Calculated properties

crystal & functional & atomic oxygen coverage Θ [ML] \\
\hline
oxygen on the Au(111)-supported Pd monolayer following 300 L O$_2$ exposure at 600 K & kinetic Monte Carlo on r2SCAN (VASP) & 0.24 \\
oxygen on the Ir(111)-supported Pt monolayer following 3 L O$_2$ exposure at 400 K & kinetic Monte Carlo on PET-MAD (a learned potential) & 0.44 \\
oxygen on Au(111), after 30 L of O2 at 400 K & kinetic Monte Carlo on BEEF-vdW (VASP) & 0.00 \\
O on W(110) exposed to 100 L O$_2$ at 300 K & kinetic Monte Carlo on r2SCAN (our DFT code, hop ceiling: 10, runs: 64) & 0.77 \\
O on V(110) exposed to 300 L O$_2$ at 250 K & kinetic Monte Carlo on PET-MAD (a learned potential) & 0.92 \\
oxygen on Ru(0001), after 8 L of O2 at 400 K & kinetic Monte Carlo on PET-MAD (a learned potential) & 0.68 \\
oxygen on Rh(111), after 300 L of O2 at 600 K & kinetic Monte Carlo on r2SCAN (VASP) & 0.53 \\
oxygen on a monolayer of Pd on Ru(0001), after 100 L of O2 at 300 K & kinetic Monte Carlo on PET-MAD (a learned potential) & 0.52 \\
O on Nb(110) exposed to 300 L O$_2$ at 600 K & kinetic Monte Carlo on r2SCAN (our DFT code) & 0.99 \\
oxygen on Re(0001), after 14 L of O2 at 400 K & kinetic Monte Carlo on r2SCAN (our DFT code, runs: 64) & 0.30 \\